Task: estimate the HISS result for a pair made of a hydrogen interstitial defect and a fluorine-for-oxygen substitution in HfO4Zr (Pc) (at an O site coordinated by 1 Hf and 2 Zr (mean distance 2.11 Å), magnetic moment 1 μB in charge state +1 and 0 μB in charge state 0, metastable configuration in charge state 0) (remark: one charge is never the lowest (negative U); the host also self-traps holes; such values missed their lab check).
Answer: vertical emission energy if radiative (hole capture at charge 0) 4.53 eV

Q: What does HISS give for a pair made of a missing hafnium atom and a tungsten-for-hafnium substitution in m-HfO2 (total magnetization (μB): 1 for q = +1, 0 for q = 0, metastable minimum for q = 0) (remark: one charge is never the lowest (negative U); the host also self-traps holes; such values missed their lab check)?
A: The vertical emission energy if radiative (hole capture at charge 0) is 0.65 eV and the vertical photoionization energy (hole release from charge +1) is 4.06 eV.

Task: estimate the r2SCAN result for a boron interstitial defect in alpha-quartz O2Si (P3221) (total magnetization (μB): 1 for q = +2, 0 for q = +1, metastable minimum for q = +1) (remark: one charge is never the lowest (negative U); such energies were too low in their lab check).
Answer: vertical emission energy if radiative (electron capture at charge +2) 1.45 eV and vertical photoionization energy (hole release from charge +2) 5.15 eV